the second transition state in the aqueous oxidation of the Ge-S bond of GeH2(OH)-SGeH3 (a cluster model of GeS2) by Br2, 3 further explicit waters, etchant at 1 mol/L, multistep oxidation; at this point: Ge-O forms and Ge-S breaks | ωB97M-V/SMD//B3LYP-D4 (remark: the vibrations don't confirm a saddle) | WBI of the Ge–S bond to the leaving group 0.78 | IAO partial charge of the central Ge 0.93 e | leaving S atom charge (IAO) -0.23 e
aqueous Ge–S cleavage intermediate of GeH2(OH)-SGeH3 (cluster model for GeS2) with HF as the attacking reagent, 3 further explicit waters, etchant at 1 mol/L, associative path; at this point: adduct | ωB97M-V/SMD//B3LYP-D4 | WBI of the Ge–S bond to the leaving group 0.70 | IAO partial charge of the central Ge 0.99 e | leaving S atom charge (IAO) -0.61 e | Ge-F WBO (newly formed bond) 0.33
the intermediate in the aqueous cleavage of the Ge-S bond of Ge(OH)3-SGeH3 (a cluster model of sulfur-passivated germanium) by acid hydrolysis with H3O⁺, 3 further explicit waters, etchant at 1 mol/L, associative path; at this point: adduct | ωB97M-V/SMD//B3LYP-D4 | WBI of the Ge–S bond to the leaving group 0.36 | IAO partial charge of the central Ge 1.66 e | leaving S atom charge (IAO) -0.23 e
aqueous Ge(OH)3-SGeH3, before any attack on the bond shown by the dash | ωB97M-V/SMD//B3LYP-D4 | WBI of the Ge–S bond to the leaving group 0.97 | IAO partial charge of the central Ge 1.52 e | leaving S atom charge (IAO) -0.47 e | energy of the highest occupied molecular orbital -9.666 eV | LUMO energy (may be a diffuse state) 0.459 eV